Simulation summary

Formula & Theory & Remark & Electronic reaction energy [eV] & Reaction free energy with each gas at 1 bar (200 °C) [eV] & Reaction free energy with each gas at 1 bar (300 °C) [eV] & Reaction free energy with each gas at 1 bar (400 °C) [eV] \\
\hline
overall reaction MoO2Cl2 (g) + 5Si2Cl6 (g) + 2H2 (g) → MoSi2 (s) + 8SiCl4 (g) + 2H2O (g) & r2SCAN+rVV10//rev-vdW-DF2 & this method missed its lab check, putting depositions too far uphill & -3.52 & -4.19 & -4.37 & -4.53 \\
net deposition reaction 5 Ti(C6H6)2(gas) + 3 SiCl4(gas) + 6 H2(gas) = Ti5Si3(solid) + 10 C6H6(gas) + 12 HCl(gas) & RPBE//rev-vdW-DF2 & this method missed its lab check, putting depositions too far uphill & -0.03 & -5.61 & -6.80 & -7.97 \\